Calculated properties

According to mTASK, the (010) surface of AgAl3 (space group Pmmn) (4.0 Å film) has an electron work function of 4.26 eV. According to r²SCAN, the (10-10) face of Ni3Sr2 (space group P-3m1) (7.0 Å thick film) has an electron work function of 2.83 eV.